Simulation summary

| formula | case | method | remark | result |
|---|---|---|---|---|
| amorphous InGaZnO4 of low density (4.75 g/cm³) | O atom (bonded to 2 In and 1 Zn; 3.63 Å from the defect) at an O vacancy holding two H (charge +2; as one H on metal and a hydroxyl; the missing O was bonded to 1 In and 3 Zn; nearest metals Zn at 1.9 Å, In at 1.9 Å, Zn at 2.0 Å, Zn at 3.1 Å and Zn at 3.2 Å) | HSE06 on r2SCAN geometries | such values missed their lab check; a learned potential made the glass; the sign means little, as η is near 1 | electric quadrupole coupling constant C_Q of the O-17 nucleus 3.73 MHz |
| a-In–Ga–Zn–O with cation ratio In:Ga:Zn = 1:3:2 | O atom (bonded to 1 Ga and 2 Zn; 3.35 Å from the defect) at interstitial H (charge -1; as a hydroxyl; nearest metals Zn at 2.6 Å, In at 2.6 Å, In at 2.7 Å, Ga at 3.0 Å and Ga at 3.1 Å) | r²SCAN | such values missed their lab check; a learned potential made the glass; metals trap two of the electrons, and in HSE06 such forms are almost never as stable as charge +1 | electric quadrupole coupling constant C_Q of the O-17 nucleus 5.79 MHz; asymmetry parameter η of the electric field gradient tensor 0.54 |
| a-In–Ga–Zn–O with cation ratio In:Ga:Zn = 5:1:6 | O atom (bonded to 3 Zn; 2.81 Å from the defect) at an O vacancy holding one H (charge -1; as H on metal; the missing O was bonded to 2 In and 2 Zn; nearest metals Zn at 2.0 Å, Zn at 2.1 Å, In at 2.1 Å, In at 2.3 Å and In at 3.7 Å) | r²SCAN | such values missed their lab check; a learned potential made the glass; metals trap two of the electrons, and in HSE06 such forms are almost never as stable as charge +1; includes a lasting rearrangement of the glass; the sign means little, as η is near 1 | electric quadrupole coupling constant C_Q of the O-17 nucleus 2.94 MHz; asymmetry parameter η of the electric field gradient tensor 0.93 |
| amorphous oxide of Ga and Zn in the atomic ratio 1:1 | O atom (bonded to 3 Ga; 2.94 Å from the defect) at an O vacancy (charge 0; the missing O was bonded to 2 Ga and 1 Zn; nearest metals Ga at 1.4 Å, Zn at 1.8 Å, Ga at 2.1 Å, Ga at 3.3 Å and Zn at 3.3 Å) | LAK on r2SCAN geometries | such values missed their lab check; a learned potential made the glass | electric quadrupole coupling constant C_Q of the O-17 nucleus 5.48 MHz |
| a-In–Ga–Zn–O with cation ratio In:Ga:Zn = 5:1:3 | O atom (bonded to 4 In at 2.11 to 2.38 Å), sample 2, generated by quenching, no defect introduced | LAK on r2SCAN geometries | such values missed their lab check; a learned potential made the glass | electric quadrupole coupling constant C_Q of the O-17 nucleus 2.80 MHz |
| a-In–Ga–Zn–O with cation ratio In:Ga:Zn = 3:1:2 | O atom (bonded to 3 In; to 4 In without the defect; 3.98 Å from the defect) at an O vacancy holding two H (charge 0; as two H on metals; the missing O was bonded to 1 In, 1 Ga and 2 Zn; nearest metals Zn at 1.9 Å, Ga at 1.9 Å, Zn at 2.2 Å, In at 2.8 Å and Ga at 3.4 Å) | HSE06 on r2SCAN geometries | such values missed their lab check; a learned potential made the glass; the sign means little, as η is near 1 | electric quadrupole coupling constant C_Q of the O-17 nucleus 3.13 MHz |
| a-In–Ga–Zn–O with cation ratio In:Ga:Zn = 2:1:1 | O atom (bonded to 2 In and 1 Ga; 3.77 Å from the defect) at an O vacancy (charge +2; the missing O was bonded to 2 In and 1 Ga; nearest metals In at 2.2 Å, Ga at 2.9 Å, Zn at 3.2 Å, In at 3.4 Å and Ga at 3.8 Å) | HSE06 on r2SCAN geometries | such values missed their lab check; a learned potential made the glass | electric quadrupole coupling constant C_Q of the O-17 nucleus 5.78 MHz |
| a-In–Ga–Zn–O with cation ratio In:Ga:Zn = 4:2:3 | O atom (bonded to 1 In and 3 Ga at 1.90 to 2.36 Å), sample 3, generated by quenching, no defect introduced | HSE06 on r2SCAN geometries | such values missed their lab check; a learned potential made the glass | electric quadrupole coupling constant C_Q of the O-17 nucleus -2.46 MHz |